Calculated properties

At the DFT-HSE06 level, ordered PbS$_{0.5}$Te$_{0.5}$ (space group P2/m, monoclinic) shows an average volume per atom of 30.9 Å3/atom.
According to DFT-r2SCAN, ordered Cs$_2$Tl$_2$Te$_2$Se$_{0.5}$S$_{0.5}$ (space group P$\bar{1}$, triclinic) (-2.25% biaxial strain in the (001) plane) has an average volume per atom of 42.3 Å3/atom.